DFT results

| formula | space group | system | theory | remark | result |
|---|---|---|---|---|---|
| 4H-SiC | P63mc | N on C's site next to a vacancy of C, on the hexagonal site of C and the quasi-cubic site of C, net spin 0 μB at charge +1 and 1 μB at charge 0, in a metastable form at charge +1 | DD-r²SCAN + one-dimensional multiphonon theory with HSE06 coupling | from an extrapolated curve; other routes probably dominate; such values missed their lab check badly, and real capture can be far faster | electron capture cross-section σ_n at 300 K via direct multiphonon emission, defect charge q = +1 before capture 8.8e-21 cm²; σ_p (direct multiphonon, 300 K, q = 0) 3.9e-20 cm² |
| α-quartz SiO2 | P3221 | interstitial F, net spin 0 μB at charge +1 and 1 μB at charge 0, in a metastable form at charge 0 | r²SCAN + one-dimensional multiphonon theory with HSE06 coupling | the same atoms are lower as another defect; such values missed their lab check badly, and real capture can be far faster | σ_p (direct multiphonon, 300 K, q = 0) 1.2e-22 cm² |
| GaAs (gallium arsenide) | - | Ru_i, net spin 1 μB at charge +1 and 2 μB at charge 0 | HSE06 + one-dimensional multiphonon theory | from an extrapolated curve; other routes probably dominate; such values missed their lab check badly, and real capture can be far faster | σ_p (direct multiphonon, 300 K, q = 0) 1.2e-21 cm²; σ_p (direct multiphonon, 150 K, q = 0) 1.4e-23 cm²; σ_p (direct multiphonon, 450 K, q = 0) 9.6e-21 cm²; nonradiative hole capture coefficient at 300 K, direct multiphonon emission, for a centre initially in charge state 0 1.9e-14 cm³/s; activation energy of the hole capture cross section near 300 K for charge state 0 0.15 eV |
| alpha-Al2O3 | R-3c | Pt on Al's site, net spin 1 μB at charge 0 and 2 μB at charge -1 | r²SCAN + one-dimensional multiphonon theory with HSE06 coupling | other routes probably dominate; depends on where the coupling is taken; such values missed their lab check badly, and real capture can be far faster | electron capture cross-section σ_n at 300 K via direct multiphonon emission, defect charge q = 0 before capture 6e-20 cm² |
| zinc-blende CdTe | F-43m | Mo on Cd's site, net spin 2 μB at charge +2 and 3 μB at charge +1 | r²SCAN + one-dimensional multiphonon theory with HSE06 coupling | from an extrapolated curve; such values missed their lab check badly, and real capture can be far faster | σ_p (direct multiphonon, 300 K, q = +1) 7.2e-16 cm² |
| AlN (aluminum nitride) | - | Sb_N, net spin 0 μB at charge 0 and 1 μB at charge -1 | DD-r²SCAN + one-dimensional multiphonon theory with HSE06 coupling | such values missed their lab check badly, and real capture can be far faster | electron capture cross-section σ_n at 300 K via direct multiphonon emission, defect charge q = 0 before capture 5.3e-15 cm² |
| o-hafnium oxide | Pca2_1, No. 29 | C_O, on the O site with 3 Hf neighbours at a mean 2.10 Å, net spin 0 μB at charge 0 and 1 μB at charge -1, in a metastable form at charge -1 | r²SCAN + one-dimensional multiphonon theory with HSE06 coupling | a lower electronic state was found; one vibration describes it poorly; from an extrapolated curve; such values missed their lab check badly, and real capture can be far faster | electron capture cross-section σ_n at 300 K via direct multiphonon emission, defect charge q = 0 before capture 7.6e-15 cm² |
| beta-Si3N4 | P63/m | P on Si's site next to a vacancy of N, on the N site with 3 Si neighbours at a mean 1.74 Å, net spin 0 μB at charge +2 and 1 μB at charge +1 | DD-r²SCAN + one-dimensional multiphonon theory with HSE06 coupling | one charge is never the lowest (negative U); one vibration describes it poorly; such values missed their lab check badly, and real capture can be far faster | σ_p (direct multiphonon, 300 K, q = +1) 8.8e-20 cm² |
| cubic C (carbon) | Fd-3m, No. 227 | nearest-neighbor S_C–H_i pair, net spin 1 μB at charge 0 and 0 μB at charge -1 | DD-r²SCAN + one-dimensional multiphonon theory with HSE06 coupling | such values missed their lab check badly, and real capture can be far faster | electron capture cross-section σ_n at 300 K via direct multiphonon emission, defect charge q = 0 before capture 3.2e-15 cm² |
| diamond cubic Si | Fd-3m | Au on Si's site next to interstitial Li, net spin 1 μB at charge -1 and 0 μB at charge -2 | HSE06 + one-dimensional multiphonon theory | the carrier changes its orbital on the way; such values missed their lab check badly, and real capture can be far faster | electron capture cross-section σ_n at 300 K via direct multiphonon emission, defect charge q = -1 before capture 1.3e-17 cm²; electron capture cross-section σ_n at 150 K via direct multiphonon emission, defect charge q = -1 before capture 4e-18 cm²; electron capture cross-section σ_n at 450 K via direct multiphonon emission, defect charge q = -1 before capture 1.8e-17 cm²; direct multiphonon electron capture coefficient at 300 K for the defect in charge state -1 2.6e-10 cm³/s; local Arrhenius activation energy of the electron-capture cross-section σ_n at about 300 K, trap charge -1 before capture 0.03 eV |
| rutile titanium dioxide | P4_2/mnm, No. 136 | Al_Ti, net spin 2 μB at charge +1 and 1 μB at charge 0 | HSE06 + one-dimensional multiphonon theory | the carrier changes its orbital on the way; depends on the cell's size; from an extrapolated curve; other routes probably dominate; such values missed their lab check badly, and real capture can be far faster | electron capture cross-section σ_n at 300 K via direct multiphonon emission, defect charge q = +1 before capture 1.2e-24 cm²; electron capture cross-section σ_n at 450 K via direct multiphonon emission, defect charge q = +1 before capture 1.2e-23 cm²; direct multiphonon electron capture coefficient at 300 K for the defect in charge state +1 1.5e-17 cm³/s |
| ZrSiO4 | I41/amd | Y on Zr's site, net spin 1 μB at charge 0 and 0 μB at charge -1 | DD-r²SCAN + one-dimensional multiphonon theory with HSE06 coupling | the carrier changes its orbital on the way; from an extrapolated curve; other routes probably dominate; near or past the s-wave limit, so it only shows fast capture; such values missed their lab check badly, and real capture can be far faster | σ_p (direct multiphonon, 300 K, q = -1) 2.5e-13 cm² |
| hexagonal lanthanum oxide | P-3m1, No. 164 | C_La, net spin 1 μB at charge -4 and 0 μB at charge -5 | r²SCAN + one-dimensional multiphonon theory with HSE06 coupling | the same atoms are lower as another defect; an unsure charge correction; the repulsion is overstated; such values missed their lab check badly, and real capture can be far faster | electron capture cross-section σ_n at 300 K via direct multiphonon emission, defect charge q = -4 before capture 1.6e-19 cm² |
| monoclinic zirconia | - | N_O, on the O site with 3 Zr neighbours at a mean 2.09 Å, net spin 1 μB at charge +2 and 0 μB at charge +1, in a metastable form at charge +1 | r²SCAN + one-dimensional multiphonon theory with HSE06 coupling | it has rearranged away from the named sites; one charge is never the lowest (negative U); other routes probably dominate; depends on where the coupling is taken; such values missed their lab check badly, and real capture can be far faster | electron capture cross-section σ_n at 300 K via direct multiphonon emission, defect charge q = +2 before capture 1.4e-19 cm² |
| GaN (gallium nitride) | - | nearest-neighbor In_Ga–Zn_Ga pair, net spin 1 μB at charge 0 and 0 μB at charge -1 | HISS + one-dimensional multiphonon theory with HSE06 coupling | the carrier changes its orbital on the way; from an extrapolated curve; near or past the s-wave limit, so it only shows fast capture; such values missed their lab check badly, and real capture can be far faster | σ_p (direct multiphonon, 300 K, q = -1) 9.9e-14 cm² |
| Ge (germanium) | - | nearest-neighbor Al_Ge–S_Ge pair, net spin 0 μB at charge +1 and 1 μB at charge 0 | HISS + one-dimensional multiphonon theory with HSE06 coupling | from an extrapolated curve; other routes probably dominate; such values missed their lab check badly, and real capture can be far faster | electron capture cross-section σ_n at 300 K via direct multiphonon emission, defect charge q = +1 before capture 7.5e-18 cm² |
| InP (indium phosphide) | - | Pd_In, net spin 3 μB at charge 0 and 2 μB at charge -1 | r²SCAN + one-dimensional multiphonon theory with HSE06 coupling | the spin is unsure; from an extrapolated curve; other routes probably dominate; such values missed their lab check badly, and real capture can be far faster | electron capture cross-section σ_n at 300 K via direct multiphonon emission, defect charge q = 0 before capture 7.8e-20 cm²; σ_p (direct multiphonon, 300 K, q = -1) 2.1e-17 cm² |
| rutile tin dioxide | P4_2/mnm, No. 136 | Mg_Sn, net spin 3 μB at charge +1 and 2 μB at charge 0 | HISS + one-dimensional multiphonon theory with HSE06 coupling | the same atoms are lower as another defect; the spin is unsure; from an extrapolated curve; other routes probably dominate; such values missed their lab check badly, and real capture can be far faster | electron capture cross-section σ_n at 300 K via direct multiphonon emission, defect charge q = +1 before capture 1.4e-21 cm² |
| monoclinic InGaZnO4 (IGZO) | P2/m, No. 10 | nearest-neighbor V_In–H_i pair, with its cations ordered, on the In site with 6 O neighbours at a mean 2.19 Å, net spin 2 μB at charge +2 and 1 μB at charge +1 | HISS + one-dimensional multiphonon theory with HSE06 coupling | the same atoms are lower as another defect; one vibration describes it poorly; other routes probably dominate; such values missed their lab check badly, and real capture can be far faster | σ_p (direct multiphonon, 300 K, q = +1) 1.9e-22 cm² |
| bixbyite indium oxide | Ia-3, No. 206 | Au_In, on the In site with 6 O neighbours at a mean 2.19 Å, net spin 1 μB at charge +1 and 0 μB at charge 0, in a metastable form at charge +1 | r²SCAN + one-dimensional multiphonon theory with HSE06 coupling | one charge is never the lowest (negative U); the host also self-traps holes; depends on where the coupling is taken; such values missed their lab check badly, and real capture can be far faster | σ_p (direct multiphonon, 300 K, q = 0) 7.8e-16 cm² |
| monoclinic gallium oxide | - | Ti_Ga, on the Ga site with 6 O neighbours at a mean 2.00 Å, net spin 0 μB at charge +1 and 1 μB at charge 0 | r²SCAN + one-dimensional multiphonon theory with HSE06 coupling | from an extrapolated curve; other routes probably dominate; such values missed their lab check badly, and real capture can be far faster | electron capture cross-section σ_n at 300 K via direct multiphonon emission, defect charge q = +1 before capture 4.2e-18 cm² |
| hafnon (hafnium silicate) | - | Ni_Hf, net spin 2 μB at charge -2 and 1 μB at charge -3 | DD-r²SCAN + one-dimensional multiphonon theory with HSE06 coupling | the carrier changes its orbital on the way; the repulsion is overstated; such values missed their lab check badly, and real capture can be far faster | electron capture cross-section σ_n at 300 K via direct multiphonon emission, defect charge q = -2 before capture 2.2e-23 cm² |
| argutite (germanium dioxide) | - | Co_Ge, net spin 2 μB at charge -1 and 3 μB at charge -2, in a metastable form at charge -1 | r²SCAN + one-dimensional multiphonon theory with HSE06 coupling | a lower electronic state was found; other routes probably dominate; such values missed their lab check badly, and real capture can be far faster | electron capture cross-section σ_n at 300 K via direct multiphonon emission, defect charge q = -1 before capture 1.1e-23 cm² |
| C-type scandium oxide | - | V_O, net spin 0 μB at charge +2 and 1 μB at charge +1 | r²SCAN + one-dimensional multiphonon theory with HSE06 coupling | other routes probably dominate; such values missed their lab check badly, and real capture can be far faster | σ_p (direct multiphonon, 300 K, q = +1) 1.3e-23 cm² |
| ordered Hf0.5Zr0.5O2 | Pc, No. 7 | nearest-neighbor W_Hf–H_i pair, net spin 2 μB at charge +1 and 1 μB at charge 0, in a metastable form at charge +1 | HISS + one-dimensional multiphonon theory with HSE06 coupling | a lower electronic state was found; one vibration describes it poorly; the host also self-traps holes; such values missed their lab check badly, and real capture can be far faster | σ_p (direct multiphonon, 300 K, q = 0) 9.6e-18 cm² |
| ZnO (zinc oxide) | - | As_O, net spin 0 μB at charge +5 and 1 μB at charge +4, in a metastable form at charge +5 | r²SCAN + one-dimensional multiphonon theory with HSE06 coupling | it has rearranged away from the named sites; one charge is never the lowest (negative U); the same atoms are lower as another defect; an unsure charge correction; one vibration describes it poorly; from an extrapolated curve; other routes probably dominate; such values missed their lab check badly, and real capture can be far faster | electron capture cross-section σ_n at 300 K via direct multiphonon emission, defect charge q = +5 before capture 3e-15 cm² |
| GaP (gallium phosphide) | - | V_P, net spin 0 μB at charge -1 and 1 μB at charge -2 | r²SCAN + one-dimensional multiphonon theory with HSE06 coupling | one charge is never the lowest (negative U); such values missed their lab check badly, and real capture can be far faster | electron capture cross-section σ_n at 300 K via direct multiphonon emission, defect charge q = -1 before capture 1.2e-17 cm² |